Calculated properties

compound  symmetry  method  result
Li2SiOS2  Cmc21  HSE06  calculated direct gap Eg^dir 4.79 eV; calculated band gap in the presence of spin-orbit coupling 4.79 eV
Ag2CuPTe4  I-4  HSE06  calculated direct gap Eg^dir 0.53 eV; calculated band gap in the presence of spin-orbit coupling 0.34 eV; calculated minimum direct band gap with spin-orbit coupling 0.35 eV
PbMgI4  No. 12  r2SCAN+rVV10  calculated direct gap Eg^dir 3.17 eV; calculated band gap in the presence of spin-orbit coupling 2.19 eV
Na2PbMnBr8  No. 10  HSE06  calculated direct gap Eg^dir 0.76 eV
Rb5EuMo4O16  No. 10  HSE06  calculated direct gap Eg^dir 3.06 eV
Mn4Si5O15  No. 2  HSE06  calculated direct gap Eg^dir 2.49 eV
KY2CuS4  No. 63  HSE06  calculated direct gap Eg^dir 2.08 eV; calculated band gap in the presence of spin-orbit coupling 1.93 eV
Ag3In(AsO4)2  No. 12  HSE06  calculated direct gap Eg^dir 2.23 eV; calculated band gap in the presence of spin-orbit coupling 2.00 eV
LiNiSnO4  No. 74  r2SCAN+U  calculated direct gap Eg^dir 0.85 eV; calculated band gap in the presence of spin-orbit coupling 0.54 eV
Sr2NiRhO5  No. 9  HSE06  calculated direct gap Eg^dir 1.09 eV
Ti3Ni4Sb4  No. 121  HSE06  calculated direct gap Eg^dir 1.21 eV; calculated band gap in the presence of spin-orbit coupling 0.80 eV; calculated minimum direct band gap with spin-orbit coupling 1.19 eV
BaMgCr2O8  No. 164  r2SCAN  calculated direct gap Eg^dir 2.87 eV